Computed values

- wurtzite AlN (P6_3mc, #186), substitutional C impurity at the N site paired with a H interstitial: HSE (remark: C_N–H_i(+4) may not be converged; C_N(+5) may not be converged) binding energy (positive if they attract) (Fermi level at the valence band's top) -0.28 eV
- wurtzite GaN, substitutional S impurity at the N site paired with a substitutional Sc impurity at the Ga site: HSE binding energy (positive if they attract) (S_N(+1) + Sc_Ga(0) → S_N–Sc_Ga(+1)) 0.02 eV
- HfZrO4 (Pc), Ga on Hf's site next to a vacancy of O, an ordered alloy: HSE (remark: the host may rearrange around Ga_Hf(+1)) binding energy (positive if they attract) (Fermi level at the host's own trapped hole's level) 0.58 eV
- theta-Al2O3 (C2/m, #12), substitutional F impurity at the O site paired with a substitutional Hf impurity at the Al site: HSE binding energy (positive if they attract) (Fermi level at the valence band's top) -0.88 eV, binding energy (positive if they attract) (Fermi level at mid-gap) -0.88 eV, binding energy (positive if they attract) (Fermi level at the conduction band's bottom) 1.67 eV, binding energy (positive if they attract) (between neutral defects) 1.44 eV